compound  case  functional  remark  result
polar Pca2₁ phase of ZrO2 with 6.25 cat.% Y and compensating vacancies on 1.56% of O sites  film orientation (001), biaxial strain -3%, one Zr30Y2O63 SQS, switching path: uniform, via tetragonal  DFT (PBEsol)  not checked against measurements  ferroelectric switching barrier 30.9 meV per formula unit; energy of the polarization-reversed state with respect to the starting state, for a fixed dopant arrangement 16.5 meV per formula unit; spontaneous polarization Ps (half the switched charge along c) 56.8 μC/cm²
polar Pca2₁ phase of HfO2 with 3.12 cat.% Mg and compensating vacancies on 1.56% of O sites  (001) epitaxial film, +3% biaxial strain, alloy modeled by one Hf31MgO63 SQS, polarization reversal of 32 formula units along the lowest path found without constraints  DFT (PBEsol)  not checked against measurements; the path passes a structure below both polar states; its saddle is one of uniform reversal  ferroelectric switching barrier 8.3 meV per formula unit
wurtzite Al0.75Sc0.25N:Zn (18.8% of cation sites) with compensating N vacancies (6.25% of N sites)  no applied stress, one quasirandom Al27Sc12Zn9N45 supercell, lowest-energy route found for polarity inversion of 48 f.u., path unconstrained  DFT-LDA  not checked against measurements  ferroelectric switching barrier 42.5 meV per formula unit
Pca2_1 Hf0.5Zr0.5O2:(Gd,Ce) with 6.25% Gd and 3.12% Ce on the cation sublattice and 1.56% charge-compensating V_O on the O sublattice  stress-free, one Zr15Hf14Gd2CeO63 SQS, homogeneous ferroelectric reversal along the tetragonal-mediated path  r²SCAN+rVV10  not checked against measurements  ferroelectric switching barrier 46.8 meV per formula unit; energy of the polarization-reversed state with respect to the starting state, for a fixed dopant arrangement 29.6 meV per formula unit; spontaneous polarization Ps (half the switched charge along c) 46.2 μC/cm²
polar Pca2₁ phase of Hf0.5Zr0.5O2 with 3.12 cat.% Ca and compensating vacancies on 1.56% of O sites  ε = -1% (biaxial), (001) film, Zr16Hf15CaO63 SQS supercell, uniform P reversal, oxygen moving across the cation planes via a Pbcm structure  HSE06 on r²SCAN+rVV10 geometries  not checked against measurements  ferroelectric switching barrier 174.4 meV per formula unit
wurtzite AlN with Zn on 12.5% of the cation sites and Mo on 4.17% of the cation sites  stress-free, one quasi-random Al40Zn6Mo2N48 cell, uniform polarization reversal through the layered hexagonal structure  r²SCAN+rVV10  not checked against measurements; a structure has almost no gap, so the k-mesh may be too coarse  ferroelectric switching barrier 188.6 meV per formula unit; energy of the polarization-reversed state with respect to the starting state, for a fixed dopant arrangement 4.8 meV per formula unit
polar orthorhombic (Pca21) Hf0.5Zr0.5O2 with Pb on 6.25% of the cation sites and compensating vacancies on 3.12% of the O sites  stress-free, one quasi-random Hf15Zr15Pb2O62 cell, lowest unconstrained path found for polarization reversal in 32 formula units  r2SCAN meta-GGA  not checked against measurements  ferroelectric switching barrier 34.8 meV per formula unit
polar orthorhombic (Pca21) HfO2 with Al on 6.25% of the cation sites and compensating vacancies on 1.56% of the O sites  (001) film at -2% biaxial strain, one quasi-random Hf30Al2O63 cell, uniform polarization reversal with the polar and spacer layers swapping roles  HSE06 on r²SCAN+rVV10 geometries  not checked against measurements  ferroelectric switching barrier 61.9 meV per formula unit
wurtzite-structure Al0.75Sc0.25N with 16.7% of its cation sites occupied by Y  (0001) film, 0% biaxial strain, Al28Sc12Y8N48 SQS cell, homogeneous polarization switching via the h-BN-like structure  HSE06 on r²SCAN+rVV10 geometries  not checked against measurements  ferroelectric switching barrier 232.6 meV per formula unit
polar Pca2₁ phase of HfO2 with 3.12 cat.% Ca and compensating vacancies on 1.56% of O sites  (111) epitaxial film, -1% biaxial strain, alloy modeled by one Hf31CaO63 SQS, polarization reversal of 32 formula units along the lowest path found without constraints  DFT (PBEsol)  not checked against measurements  ferroelectric switching barrier 37.3 meV per formula unit
polar o-HfO2 with 6.25% of the cations replaced by Si  (001) epitaxial film, 0% biaxial strain, alloy modeled by one Hf30Si2O64 SQS, polarization reversal of 32 formula units along the lowest path found without constraints  r²SCAN+rVV10  not checked against measurements; the path passes a structure below both polar states  ferroelectric switching barrier 16.6 meV per formula unit
polar Pca2₁ phase of ZrO2 with 3.12 cat.% Ba and compensating vacancies on 1.56% of O sites  (111) epitaxial film, +3% biaxial strain, alloy modeled by one Zr31BaO63 SQS, polarization reversal of 32 formula units along the lowest path found without constraints  r²SCAN+rVV10  not checked against measurements  ferroelectric switching barrier 16.3 meV per formula unit
polar orthorhombic (Pca21) ZrO2 with Al on 3.12% of the cation sites and F on 1.56% of the anion sites  stress-free, one quasi-random Zr31AlO63F cell, lowest unconstrained path found for polarization reversal in 32 formula units  HSE06 on r²SCAN+rVV10 geometries  not checked against measurements  ferroelectric switching barrier 31.1 meV per formula unit
polar Pca2₁ phase of ZrO2 with 3.12 cat.% Ca and compensating vacancies on 1.56% of O sites  (001) epitaxial film, -2% biaxial strain, alloy modeled by one Zr31CaO63 SQS, polarization reversal of 32 formula units along the lowest path found without constraints  r²SCAN+rVV10  not checked against measurements  ferroelectric switching barrier 25.9 meV per formula unit
Sc-substituted wurtzite AlN (25% of all cation sites) with neighboring c-plane cation layers filled one by one  σ = 0, Al36Sc12N48 cell, lowest unconstrained +P → −P path found for 48 f.u.  DFT-LDA  not checked against measurements  ferroelectric switching barrier 69.8 meV per formula unit
polar Pca2₁ phase of Hf0.5Zr0.5O2 with 6.25 cat.% Er and compensating vacancies on 1.56% of O sites  fully relaxed, one Hf15Zr15Er2O63 SQS, uniform shift-across (SA) switching path through Pbcm, O passing through the cation planes  r2SCAN meta-GGA  not checked against measurements  ferroelectric switching barrier 159.0 meV per formula unit; energy of the polarization-reversed state with respect to the starting state, for a fixed dopant arrangement 3.5 meV per formula unit; spontaneous polarization Ps (half the switched charge along c) 67.6 μC/cm²
wurtzite-structure GaN with 16.7% of its cation sites occupied by B  (0001) epitaxial film, -3% biaxial strain, alloy modeled by one Ga40B8N48 SQS, polarization reversal of 48 formula units along the lowest path found without constraints  r2SCAN meta-GGA  not checked against measurements  ferroelectric switching barrier 110.3 meV per formula unit
polar Pca2₁ phase of Hf0.5Zr0.5O2 with 6.25 cat.% La and compensating vacancies on 1.56% of O sites  (001) epitaxial film, -2% biaxial strain, alloy modeled by one Hf15Zr15La2O63 SQS, polarization reversal of 32 formula units along the lowest path found without constraints  HSE06 on r²SCAN+rVV10 geometries  not checked against measurements  ferroelectric switching barrier 36.0 meV per formula unit
polar Pca2₁ phase of ZrO2 with 3.12 cat.% Mg and compensating vacancies on 1.56% of O sites  (111) epitaxial film, -1% biaxial strain, alloy modeled by one Zr31MgO63 SQS, polarization reversal of 32 formula units along the lowest path found without constraints  r2SCAN meta-GGA  not checked against measurements  ferroelectric switching barrier 26.5 meV per formula unit
wurtzite-structure AlN with 16.7% of its cation sites occupied by In  (0001) film, +2% biaxial strain, Al40In8N48 SQS cell, homogeneous polarization switching via the h-BN-like structure  DFT (PBEsol)  not checked against measurements  ferroelectric switching barrier 336.0 meV per formula unit; energy of the polarization-reversed state with respect to the starting state, for a fixed dopant arrangement 0.1 meV per formula unit; spontaneous polarization Ps (half the switched charge along c) 120.6 μC/cm²
wurtzite-structure ZnO with 75% of its cation sites occupied by Mg  no applied stress, one quasirandom Mg36Zn12O48 supercell, lowest-energy route found for polarity inversion of 48 f.u., path unconstrained  r²SCAN+rVV10  not checked against measurements; the path passes a structure below both polar states; its saddle is one of uniform reversal  ferroelectric switching barrier 11.7 meV per formula unit
polar orthorhombic (Pca21) Hf0.25Zr0.75O2 with uncompensated vacancies on 1.56% of the O sites  stress-free, one quasi-random Zr24Hf8O63 cell, uniform polarization reversal through the tetragonal structure  DFT-LDA  not checked against measurements  ferroelectric switching barrier 47.4 meV per formula unit; energy of the polarization-reversed state with respect to the starting state, for a fixed dopant arrangement 0.9 meV per formula unit; spontaneous polarization Ps (half the switched charge along c) 57.7 μC/cm²
wurtzite-structure AlN with 16.7% of its cation sites occupied by Gd  (0001) film, -2% biaxial strain, Al40Gd8N48 SQS cell, homogeneous polarization switching via the h-BN-like structure  r2SCAN meta-GGA  not checked against measurements  ferroelectric switching barrier 538.0 meV per formula unit; energy of the polarization-reversed state with respect to the starting state, for a fixed dopant arrangement 8.9 meV per formula unit
polar orthorhombic (Pca21) Hf0.5Zr0.5O2  ε = +1% (biaxial), (111) film, Hf16Zr16O64 SQS supercell, uniform P reversal, oxygen moving across the cation planes via a Pbcm structure  HSE06 on r²SCAN+rVV10 geometries  not checked against measurements  ferroelectric switching barrier 189.9 meV per formula unit
HfO2:Zr in the polar orthorhombic phase at 75% cation substitution, the dopants filling adjacent (100) cation planes in turn  σ = 0, Zr24Hf8O64 cell, lowest unconstrained +P → −P path found for 32 f.u.  HSE06 on r²SCAN+rVV10 geometries  not checked against measurements  ferroelectric switching barrier 48.3 meV per formula unit
polar Pca2₁ phase of Hf0.5Zr0.5O2 with 6.25 cat.% Sc and compensating vacancies on 1.56% of O sites  ε = -1% (biaxial), (001) film, Hf15Zr15Sc2O63 SQS supercell, uniform P reversal, oxygen moving across the cation planes via a Pbcm structure  r²SCAN+rVV10  not checked against measurements  ferroelectric switching barrier 148.1 meV per formula unit; energy of the polarization-reversed state with respect to the starting state, for a fixed dopant arrangement 2.5 meV per formula unit; spontaneous polarization Ps (half the switched charge along c) 66.3 μC/cm²
wurtzite-structure AlN with 16.7% of its cation sites occupied by Sc  (0001) film, -3% biaxial strain, Al40Sc8N48 SQS cell, homogeneous polarization switching via the h-BN-like structure  HSE06 on r²SCAN+rVV10 geometries  not checked against measurements  ferroelectric switching barrier 580.1 meV per formula unit
polar Pca2₁ phase of Hf0.5Zr0.5O2 with 6.25 cat.% Ga and compensating vacancies on 1.56% of O sites  ε = -2% (biaxial), (001) film, Hf15Zr15Ga2O63 SQS supercell, uniform P reversal, oxygen moving across the cation planes via a Pbcm structure  r2SCAN meta-GGA  not checked against measurements  ferroelectric switching barrier 132.9 meV per formula unit; energy of the polarization-reversed state with respect to the starting state, for a fixed dopant arrangement 9.1 meV per formula unit; spontaneous polarization Ps (half the switched charge along c) 70.4 μC/cm²
Mg/Ti co-substituted wurtzite GaN with cation-site fractions of 8.33% Mg and 8.33% Ti  unstressed, one Ga40Mg4Ti4N48 SQS, uniform polarity inversion across the flat-layer hexagonal state  DFT (PBEsol)  not checked against measurements  ferroelectric switching barrier 331.4 meV per formula unit; energy of the polarization-reversed state with respect to the starting state, for a fixed dopant arrangement 3.0 meV per formula unit; spontaneous polarization Ps (half the switched charge along c) 130.6 μC/cm²
polar orthorhombic (Pca21) HfO2  film orientation (111), biaxial strain +2%, switching mode uniform, path with polar and spacer layers exchanged  HSE06 on r²SCAN+rVV10 geometries  not checked against measurements; may be too low, as this method's own top may lie elsewhere  ferroelectric switching barrier 31.4 meV per formula unit
Zn/Nb co-substituted wurtzite GaN with cation-site fractions of 4.17% Zn and 2.08% Nb  no applied stress, one quasirandom Ga45Zn2NbN48 supercell, lowest-energy route found for polarity inversion of 48 f.u., path unconstrained  HSE06 on r²SCAN+rVV10 geometries  not checked against measurements  ferroelectric switching barrier 106.6 meV per formula unit
wurtzite-structure GaN with 33.3% of its cation sites occupied by Y  (0001) film, -3% biaxial strain, Ga32Y16N48 SQS cell, homogeneous polarization switching via the h-BN-like structure  r2SCAN meta-GGA  not checked against measurements  ferroelectric switching barrier 415.3 meV per formula unit; energy of the polarization-reversed state with respect to the starting state, for a fixed dopant arrangement 3.4 meV per formula unit